TiO2-II (Pbcn), -0.8% uniaxial strain along [001] by Buckingham (force field) -> lowest q = 0 optical phonon frequency ν_opt (minus sign if imaginary) 219.2 1/cm
Al2B6Ru (R-3m, no. 166) by optB88-vdW (remark: doubtful: it includes the strain energy of another functional's geometry) -> enthalpy of formation -0.02 eV per atom
tetragonal O2Zr, (001) biaxial strain, ε = -1.5% by DFT (PBE) -> lowest q = 0 optical phonon frequency ν_opt (minus sign if imaginary) 100.7 1/cm, mean electronic dielectric constant ε∞ 5.448, static refractive index n(0) averaged over directions 2.334, optical birefringence (extraordinary minus ordinary) -0.123 [experimental value: O2Zr (tetragonal, P42/nmc): refractive index = 2.05 (film, visible region, approximate); unstrained O2Zr (phase not stated): size of the birefringence = 0.07; unstrained O2Zr (tetragonal, P42/nmc): electronic permittivity = 4.9 (average over directions)]
NbMoN2 (P-3m1) by PET-OMat-S (machine-learned potential) -> B0 320 GPa
Mn4O8Zn (C2/m, no. 12), (001) biaxial strain, ε = +2.4% by DFT (PBE) -> theoretical VBM–CBM gap 0.00 eV
4H-CSi, (11-20) biaxial strain, ε = -1.6% by EDIP (force field) -> strain energy 8.172 meV atom⁻¹, mean in-plane normal stress in the tension-positive convention -7.966 GPa
CdNi (P-6m2, no. 187) by DFT-LDA -> unit cell dimension a 2.809 Å, c-axis length 4.191 Å
Ga2Ge2S5 (P-3m1, no. 164) by MS2 -> electronic DOS in a window of about ±0.2 eV centered on the Fermi energy 0.075 states/eV per atom
Br2KTl (P-3m1, no. 164) by DFT (PBE) -> volume per atom 38.4 A^3/atom
Ga2InP3 (Cmc2_1, no. 36), ε_[100] = +1%, uniaxial by DFT (PBE) -> distance from Ga to its farthest first-shell neighbor 2.420 Å, mean strain normal to the load axis -0.210 %
CoSO4F (C2/c) by PBE+U -> maximum local spin moment 3.150 Bohr magnetons
Se4SnTi, ultrathin sheet by DFT (PBE) -> workfunction 5.81 eV
hcp W by r2SCAN meta-GGA -> electronic DOS in a window of about ±0.2 eV centered on the Fermi energy 0.865 states/eV per atom, average vF 5.426 10⁵ m/s
FeCoPtNi (P4mm) by DFT (PBE) -> electronic DOS in a window of about ±0.2 eV centered on the Fermi energy 0.894 states/eV per atom, average vF 2.683 10⁵ m/s, near-EF spin polarization -63.36 %, maximum local spin moment 2.812 Bohr magnetons
TiCo (P4/nmm) by DFT (PBEsol) -> magnetization M 0.50 μB per atom
Ge4S3Se, ultrathin sheet by r2SCAN+rVV10 -> ionization potential 4.75 eV
Ti3Ta3C4Si2 (P3m1), +1.5% biaxial strain in the (10-10) plane by DFT (PBEsol) -> c-axis length 17.95 Å, ρ 8.809 g/cc, average nearest-neighbor distance 2.230 Å, shortest Ta–neighbor distance in the first coordination shell 2.150 Å, distance from Ta to its farthest first-shell neighbor 2.232 Å, strain component in the direction normal to (10-10) -1.276 %
ReSTe (F-43m, no. 216) by AM05 -> longitudinal wave speed cL in a polycrystal 3.913 km s⁻¹, S-wave velocity of the polycrystalline material 2.245 km s⁻¹, elastic Debye temperature θD 268.0 K
Li2MgO4Zr (I-4m2, no. 119), +1.6% [001] uniaxial strain, lateral dimensions fixed by r2SCAN meta-GGA -> lowest q = 0 optical phonon frequency ν_opt (minus sign if imaginary) -107.2 1/cm, mean electronic dielectric constant ε∞ 3.702, static refractive index n(0) averaged over directions 1.924, optical birefringence (extraordinary minus ordinary) 0.035
AlAs6Ga5 (Cm, no. 8) by PET-OMat-S (machine-learned potential) (remark: without LO-TO splitting) -> top zone-centre optical mode 350 1/cm
CrMoN4W2 (P-3m1, no. 164), ε_[0001] = -1%, uniaxial by AM05 (remark: doubtful: the average over energy may be far from the value at the Fermi level itself, and can even change the other way) -> electronic DOS in a window of about ±0.2 eV centered on the Fermi energy 0.471 states/eV per atom
Al2InN4Sc (P3m1, no. 156) by rVV10 -> volume per atom 13.0 A^3/atom
alpha-BeBr2, +3% [001] uniaxial strain, lateral dimensions fixed by PBE+D3(BJ) -> strain energy 3.371 meV atom⁻¹, σ (uniaxial, tension positive) 1.485 GPa
CdSe2Zn (P-4m2, no. 115) by PBE+D4+SOC (remark: without LO-TO splitting) -> top zone-centre optical mode 202 1/cm